Computed values

Crystal  System  Method  Result
Co(iPr-amd)2 adsorbed on Co/Si-terminated CoSi2(110)  iPr-amd: N,N'-diisopropylacetamidinate  rev-vdW-DF2  shortest bond from adsorbate Co to surface Si 2.22 Å; shortest bond from adsorbate Co to surface Co 2.49 Å; shortest bond from adsorbate N to surface Co 2.02 Å; longest C-C bond length within the adsorbate 1.54 Å; longest Co-N bond length within the adsorbate 2.26 Å; longest C-N bond length within the adsorbate 1.51 Å
Co(CH3CH(CH3)NC(CH3)NC(CH3)CH3) on the Co/Si-terminated CoSi(100) surface  -  rev-vdW-DF2  shortest bond from adsorbate Co to surface Si 2.17 Å; shortest bond from adsorbate Co to surface Co 2.53 Å; shortest bond from adsorbate C to surface Si 1.98 Å; shortest bond from adsorbate N to surface Co 1.95 Å; longest C-C bond length within the adsorbate 1.53 Å; longest Co-N bond length within the adsorbate 2.03 Å